DFT results

PtBi2 in I4/mmm by GGA-PBE (remark: without LO-TO splitting) -> highest optical phonon frequency at Γ 92 cm⁻¹
AgBiOTe in #129 by GGA-PBE (remark: doubtful: it includes the strain energy of another functional's geometry) -> E_form -0.53 eV atom⁻¹
SrCeO3 in #156 by GGA-PBE -> volume per atom 15.7 A^3/atom
ordered Mg0.5Hg0.5Se in #160, Te atom occupying a Se lattice site (Te(Se)) (next to 1 Hg and 3 Mg), 1-in-14 replacement by SCAN (remark: doubtful: it includes the strain energy of another functional's geometry) -> substitution energy E_sub 0.70 eV